{"compound": "Ta2CSi", "space_group": "Pmm2", "system": "on the lattice of Hf2CSi", "method": "GGA-PBE", "density of states N(E) averaged over approximately EF ± 0.2 eV [states/eV per atom]": 0.626, "average band velocity magnitude at EF [10⁵ m/s]": 2.741}
{"compound": "MoP", "space_group": "P-6m2", "method": "r²SCAN", "density of states N(E) averaged over approximately EF ± 0.2 eV [states/eV per atom]": 0.376, "average band velocity magnitude at EF [10⁵ m/s]": 6.365}